DFT results

* alpha-quartz silica, C substituting for Si, charge 0, C2 symmetry, atom: the defect's C, with 4 O as neighbours: r²SCAN highest local vibrational mode (LVM) frequency with only this atom allowed to move 978 cm⁻¹, single-atom vibrational frequency along the axis of intermediate stiffness with all other atoms frozen 925 cm⁻¹, Einstein wavenumber along the softest principal axis (all other atoms fixed) 923 cm⁻¹
* β-Si3N4 (P63/m), interstitial Si, charge -3, C3h symmetry, atom: the defect's Si, with 3 Si and 3 N as neighbours: r²SCAN highest local vibrational mode (LVM) frequency with only this atom allowed to move 455 cm⁻¹, single-atom vibrational frequency along the axis of intermediate stiffness with all other atoms frozen 454 cm⁻¹, Einstein wavenumber along the softest principal axis (all other atoms fixed) 228 cm⁻¹